Calculated properties

HSE06 hybrid DFT run on strontium calcium magnesium oxide (SrCa2Mg3O6) in C2/m, no. 12 finished: mixing enthalpy with respect to C2/m SrCa5O6 and C2/m SrMg5O6 = 60.62 meV atom⁻¹